Calculated properties

Within optB88-vdW//PBE0-D3(BJ), the gas-phase reaction CH3NCCH2 → CH2CN + CH3 is found to have a reaction enthalpy at 298 K of 226.1 kJ/mol.

A random distribution of titanium vacancies in tetragonal titanium trialuminide (I4/mmm) (D022 structure, 3.1 per 100 lattice sites, or 12% of the Ti sites) was studied in DFT (PBEsol), where its shortest distance from Ti to the nearest Ti equals 3.77 Å, its shortest distance from Ti to the nearest Al equals 2.68 Å and its shortest distance from Al to the nearest Al equals 2.64 Å.